With DFT-LDA, we obtain for a two-dimensional crystal of GeBi2Te4 a calculated largest energy gap near the Fermi level of 0.921 eV and a calculated electronic gap between occupied and empty levels of 0.921 eV.

Calculations on K4Cl3Br (R-3m) (under +1% of biaxial strain in the (0001) plane ({111} on the underlying cubic axes)) with DFT (PBEsol) yield a calculated largest energy gap near the Fermi level of 4.553 eV and a calculated electronic gap between occupied and empty levels of 4.553 eV.